r2SCAN-D4//ωB97X-D3(BJ) gives gas-phase negative ion formation via e⁻ + HOCH2CH2OH → HOCH2CH2O⁻ + H (parent molecule: ethylene glycol) (remark: not checked against measurements) a thermochemical threshold at 0 K of 2.06 eV.
transition-state theory on r2SCAN+rVV10 predicts that MoO2Cl2 adsorbed on a full inhibitor layer of trimethoxy(propyl)silane (bound by Si(nPr)(OMe)3 → SiC5H13O2* + CH2O* + ½ H2; 2.0 per nm²) on bare (110) face of tungsten (1.48 nm² supercell) (remark: not checked against measurements; the adsorbed precursor is ionized, so this holds only at about one per cell; the reference layer relaxed to a lower form; with estimated vibrations) has an activation energy of non-dissociative desorption at 400 °C (Arrhenius) of 1.09 eV, a log10(A_des / s⁻¹) for molecular desorption at 400 °C of 16.4, a log10 k_des (k_des in s⁻¹) for desorption of the intact molecule at 250 °C of 5.9, a log10 k_des (k_des in s⁻¹) for desorption of the intact molecule at 400 °C of 8.2 and a log10 k_des (k_des in s⁻¹) for desorption of the intact molecule at 550 °C of 9.7.
r2SCAN on r2SCAN+rVV10 geometries gives one HCl molecule in a-SiO2 after densification (at the minimum-energy site of one simulation cell, centre 2.73 Å from the closest atom of the guest-free glass, closest contact H···O = 1.70 Å) (remark: not checked against measurements; the glass is a bond-switching model; for the intact gas, which may also react with the glass) a solution energy E_sol (gas-phase reference, negative = bound) of 0.24 eV.
DFT-r2SCAN predicts that GB self-diffusion in fcc-Ag along the Σ9(221)[1-10] STGB (remark: this method missed its lab check; may depend on the cell's width) has an Em^SIA along [11-4] for Ag of 0.37 eV.
r2SCAN+rVV10 gives Hf0.5Zr0.5O2:La,Ge (P21/c monoclinic), La on 6.25% and Ge on 3.12% of cation sites, compensating vacancies on 1.56% of O sites (zero pressure, one Zr15Hf14La2GeO63 SQS) (remark: not checked against measurements) a calculated E_gap (counting any defect levels) of 3.90 eV.
ωB97M-V//ωB97X-D3(BJ) gives the gas-phase reaction between HfCl4 and SiH3 yielding HfCl3 and SiH3Cl by abstraction (remark: this method missed its lab check on activation energies; the saddle lies below the separated products; strong spin-orbit coupling is left out) a H(TS) − H(separated reactants) at 298 K on the doublet (S = 1/2) surface of 20.2 kJ mol⁻¹.
ωB97X-D3(BJ) predicts that gaseous SiH2(NH2)2 (name: diaminosilane) has a silicon–hydrogen distance (centre to ligand) of 1.490 Å, a silicon–nitrogen distance (centre to ligand) of 1.714 Å, a θ_H-Si-H of 108 deg, a minimum H-Si-N angle of 104 deg, a maximum H–Si–N valence angle of 117 deg and a θ_N-Si-N of 109 deg.
transition-state theory on r2SCAN+rVV10 predicts that the reaction C (adatom) + Si (top layer) → C (top layer) + Si (adatom) (an adatom's exchange into the top layer) on clean Si0.75Ge0.25(001)-(2×1) strained to Si (−1.0%) (2.36 nm² surface cell) (remark: not checked against measurements; one random arrangement of the alloy) has a log10 of k in 1/s for the activated step at a temperature of 400 °C of 5.3, a log10 of k in 1/s for the activated step at a temperature of 600 °C of 7.1, a log10 of k in 1/s for the activated step at a temperature of 800 °C of 8.2 and a log10 of k in 1/s for the activated step at a temperature of 1000 °C of 9.0.
DFT-r2SCAN predicts that an ordered alloy with Se substituting for 1 of 16 Si atoms in Si (elemental silicon) (No. 227) (neutral Si15Se supercell, space group F-43m, uniaxial tension along [111], all other stress components relaxed) (remark: the structure may change to another form before the highest stress) has a lateral strain normal to both the tensile axis and [1-10] at 4.4% elongation of -1.3 %, a lateral strain normal to both the tensile axis and [1-10] at 4.7% elongation of -1.3 %, a lateral strain normal to both the tensile axis and [1-10] at 5% elongation of -1.4 %, a lateral strain normal to both the tensile axis and [1-10] at 7.5% elongation of -1.7 %, a lateral strain normal to both the tensile axis and [1-10] at 10% elongation of -2.0 % and a lateral strain normal to both the tensile axis and [1-10] at 12.5% elongation of -2.3 %.
r2SCAN+rVV10 predicts that GaN (wurtzite), Y content 33.3% of cation sites (zero pressure, one Ga32Y16N48 SQS) (remark: not checked against measurements) has a low-frequency dielectric constant for E ⊥ c, clamped cell of 11.60 and an ε33^S (static) of 15.05.
transition-state theory on ωB97M-V//r2SCAN+rVV10 gives the reaction O-H* + Hf(NEtMe)4 → O-Hf(NEtMe)3* + HNEtMe (Hf(NEtMe)4 = tetrakis(ethylmethylamido)hafnium) at a full inhibitor layer of bis(dimethylamino)dimethylsilane (bound by SiMe2(NMe2)2 + H* → SiC4H12N* + C2H7N; 1.7 per nm²), less one molecule per cell, on OH-terminated amorphous HfO2 (6.7 OH nm⁻²) (1.19 nm² supercell, gas pressure 10 Pa) (remark: not checked against measurements; one patch of a glass that a learned potential made; other bonds change too; with estimated vibrations) a base-10 logarithm of the reverse rate coefficient in s⁻¹ at 250 °C of 12.6 and a log10 of the reaction probability at 250 °C of 0.0.
ωB97X-D3(BJ) predicts that the product adduct in the gas-phase ligand-exchange reaction of MoI4 with AlH3 to give MoHI3 and AlH2I (S = 1) has an entropy change from the isolated reactants at 298 K and 1 bar of -127.8 J/(mol K), a r_Mo–Al (extra reactant–reactant bond) of 2.88 Å, a MBO of the extra Mo–Al bond between the two reactants of 0.28, a r_Mo–H (extra reactant–reactant bond) of 1.78 Å, a MBO of the extra Mo–H bond between the two reactants of 0.48 and a r_I–Al (extra reactant–reactant bond) of 2.61 Å.